According to HISS, BeTe4Zn3 (I-42m, #121) has a calculated band gap of 3.05 eV.
At the PBEsol level, the (10-10) Ge2In3Mg3Ni surface (P-62m, #189) (12.5 Å thick layer) shows a calculated band gap of 0.00 eV.
At the HSE06 level, Ca2CuO6Sc (Fm-3m, #225) (remark: doubtful) shows a calculated band gap of 0.93 eV.
At the MVS level, the (110) In2PdZr surface (P4/mmm, #123) (6.8 Å thick layer) shows a calculated band gap of 0.00 eV.
At the HSE03+SOC level, Au2InMg3 (P4/mmm, #123) shows a calculated band gap of 0.00 eV.
According to HSE06, the (010) AgBaSbSe3 surface (P21/m, #11) (4.2 Å thick layer) has a calculated band gap of 2.27 eV.
According to SG4, a slab model of the (100) surface of Au3GaInSb (≈8-Å-thick layer with the outermost In substituted by Al, indices in the ordered crystal's lattice basis) has a calculated band gap of 0.00 eV.
At the HSE06 level, DyNi2Si2 (I4/mmm, #139) shows a calculated band gap of 0.00 eV.
At the GW (G0W0 from r²SCAN) level, the (100) perovskite calcium hafnium sulfide surface (3.5 Å thick layer) shows a calculated band gap of 2.24 eV.
At the PBEsol level, the (010) Rh5V surface (Cmmm, #65) (22.5 Å thick layer) shows a calculated band gap of 0.00 eV.
According to PBEsol, CdPt5Si (P4/mmm, #123) has a calculated band gap of 0.00 eV.
According to AM05, Ru2CoNi (Pmmm) has a calculated band gap of 0.00 eV.